DFT results

When a C atom (in C3H6O; bonded to 3 H and C; one of 2 alike) of reacted acetone (turned into C4H9O (with CH3 from the slab, on Si)) on CH<sub>3</sub>-functionalized a-SiO<sub>2</sub> with 4.1 Si-CH<sub>3</sub> sites per nm² (areal coverage of 0.69 per square nanometer) is calculated with r2SCAN+rVV10 (remark: one small patch, and a learned potential made the glass; other products may be lower), the C-H bond distance is 1.09 Å, the C-C bond distance is 1.52 Å and the vertical offset Δz from the highest non-H atom of the pre-adsorption surface is 1.0 Å.